Computed values

amorphous Al2O3 with 7.2 OH per nm², reaction C4H11O3Si* + H* → Si(nBu)(OH)3 at a full inhibitor layer of butyltrihydroxysilane (bound by Si(nBu)(OH)3 + OH* → SiC4H11O3* + H2O; 3.6 per nm²), 1.11 nm² cell by HSE06-D3(BJ)//r2SCAN+rVV10 (remark: r2SCAN+rVV10 missed its lab check on layers' densities and losses; one patch of a glass that a learned potential made; the slab has a lower form) → energy barrier 0.91 eV, reaction energy before product desorption 0.67 eV, reaction energy to the separated products 2.68 eV, desorption energy E_des of the gas-phase product 2.00 eV
m-HfO2(-111) surface with mixed hydroxylation, 2.3 bridging and 2.3 terminal OH per nm², reaction Mo(CO)6 → Mo(CO)5* + CO (neutral ligand's displacement), periodic surface cell, 1.31 nm² by HSE06-D3(BJ)//r2SCAN+rVV10 (remark: not checked against measurements; a more strongly bound state lies off this path; the barrier may be largely the molecule's release from another site) → forward reaction barrier from the adsorbed state 1.18 eV, energetic span of the reaction path, desorption included (largest rise from any state to a later one) 1.18 eV